Simulation summary

## NiPtCa2N [P4/mmm, no. 123], Pt-site Sn (SnPt), 1 out of 6
r2SCAN results
N(E) within ~0.4 eV of EF: 0.459 states/eV per atom

## Sn3SiO8 [P3m1, no. 156]
PBEsol results
volume: 25 Å3/atom

## chalcopyrite copper aluminum sulfide [I-42d, no. 122]
CAM-B3LYP results
calculated max. energy gap near EF: 6.152 eV
calculated gap between the highest occupied and lowest unoccupied levels: 6.152 eV
lab value: band gap 3.5 eV (chalcopyrite, direct)

## bixbyite lanthanum(III) oxide, La-site K (KLa) (site 1 of 2), 1 out of 16
r2SCAN results
substitution energy E_sub: 9.2 eV

## MoW3S3Se5 [P3m1, no. 156], neutral S vacancy defect (VS) (site 2 of 3), relative to the pure elements, supercell of 36 atoms
SevenNet-l3i5+D3(BJ) (machine-learned potential) results
energy of formation: 3.4 eV

## Ni4Sr2GeSi [P-3m1, no. 164], neutral Si antisite on the Ni site (SiNi) (next to 3 Ge and 3 Ni), periodic cell with 32 atoms
r2SCAN results
average outward breathing displacement of the defect's nearest neighbours: -0.013 angstrom
maximum displacement of a host atom from its unrelaxed position: 0.214 angstrom

## AlAu5Mn [P4/mmm, no. 123], Mn-site Co (CoMn), 1 out of 4
r2SCAN results
maximum local spin moment: 4.521 μB

## Ni2MgO4 [Cmcm, no. 63], neutral Ni vacancy defect (VNi), periodic cell with 42 atoms
PBEsol+DMFT results
maximum PM-phase persistent d-shell moment: 1.464 μB
maximum equal-time d-shell moment: 1.674 μB